First-principles data

Within DD-r²SCANH, Si$_2$Br [No. 166] is found to have a theoretical E$_g$ of 1.89 eV.